At the r2SCAN+U level, CaCoTc$_{2}$O$_{6}$ in Pmc2$_{1}$, orthorhombic (remark: the magnetic order is undecided) shows a net moment of 0.30 μB per atom.
At the r2SCAN+U level, CoMnSiO$_{4}$ in Cc, monoclinic shows a net moment of 0.00 μB per atom.
At the r2SCAN+U level, NiFe$_{2}$SbO$_{6}$ in P1, triclinic shows a net moment of 0.70 μB per atom.
At the PBE level, CsCuMgF$_{6}$ in Imma, orthorhombic shows a net moment of 0.00 μB per atom.
According to r2SCAN, Ba3SnSiS7 in P63 has a net moment of 0.00 μB per atom.
According to r2SCAN, La2U3O12 in P-3m1 has a net moment of 0.00 μB per atom.
According to r2SCAN, RbCu3PdO6 in P-3m1 (remark: the magnetic order is undecided) has a net moment of 0.18 μB per atom.
According to r2SCAN, CoZn in P4/mmm, tetragonal has a net moment of 0.69 μB per atom.
According to optB86b-vdW, TaI$_{5}$ in P6$_{3}$/mmc, hexagonal has a net moment of 0.00 μB per atom.
At the r2SCAN+rVV10 level, Ca$_{2}$Mn$_{3}$O$_{8}$ in C2/m, monoclinic shows a net moment of 0.00 μB per atom.
At the r2SCAN+rVV10 level, EuRu2P2 in I4/mmm shows a net moment of 1.37 μB per atom.
At the r2SCAN level, Cs$_{2}$Pb$_{4}$O$_{7}$ in P-3, trigonal shows a net moment of 0.00 μB per atom.